Simulation summary

monoclinic Ir₂Cu₂Ag (space group C2/m) by HSE03 -> density of states within about 0.2 eV of the Fermi energy 0.511 states/eV per atom